gaseous ScCl2(NEt2), name: dichloro(diethylamido)scandium by ωB97X-D3(BJ) => Hirshfeld partial charge on scandium 0.54 e, per-atom Cl Hirshfeld charge -0.30 e, NEt2 ligand charge (Hirshfeld) 0.06 e